Simulation summary

| Formula | Symmetry | System | Method | Remark | Result |
|---|---|---|---|---|---|
| tetragonal GaAsO4 | No. 82 | wavelength: 1064 | crystal optics for second-harmonic generation (r²SCAN's bands, shifted to HSE06's gap) | - | 1064 nm birefringence 0.009 |
| orthorhombic RbVB2O6 | No. 31 | - | DFT-r2SCAN | - | maximum thickness-extensional electromechanical coupling k_t² 1.6 %; d_33,max 2.6 pC/N; highest longitudinal piezoelectric stress constant 0.46 C/m2; highest e31,f of a substrate-clamped film 0.77 C/m2; g_33,max 26.0 mV m/N; max. harvester FoM e31,f²/ε 5.9 GPa |
| cubic Fe3GaH | No. 221 | - | DFT-PBE | - | total magnetic moment per atom 1.25 Bohr magnetons per atom |
| rhombohedral PBr3 | No. 148 | - | r²SCAN+D4 | - | V/N 34.0 Å3/atom |
| tetragonal LiPb2 | No. 141 | - | r²SCAN, from the optical spectrum | - | free-carrier plasma frequency ω_p 4.98 eV |
| tetragonal Ca2IrH5 | No. 107 | - | DFT-r2SCAN | without LO-TO splitting | highest phonon wavenumber at q = 0 (without LO–TO splitting) 2036 cm⁻¹ |
| orthorhombic YNi | No. 63 | - | DFT-r2SCAN | - | electron-phonon resistivity at 300 K 25.1 μΩ cm |
| rhombohedral CaMnAsH | No. 166 | - | DFT-r2SCAN | - | ΔE_f -0.78 eV per atom |
| tetragonal BaSnF4 | No. 129 | - | r²SCAN, of the electrons alone, at long wavelengths | - | birefringence 0.109; refractive index 1.760 |
| hexagonal RaPdCd | No. 189 | - | DFT-PBE | - | theoretical density 8.36 g/cm³; cohesive energy per atom 2.35 eV per atom; total DOS at the Fermi energy 0.39 per eV per atom |
| tetragonal Zr4PdAl | No. 97 | - | r²SCAN+rVV10 | - | ΔE_f -0.41 eV per atom |
| rhombohedral LiTaS3 | No. 161 | - | DFT-r2SCAN | - | clamped-ion permittivity ε_∞ computed with the r2SCAN functional 11.60 |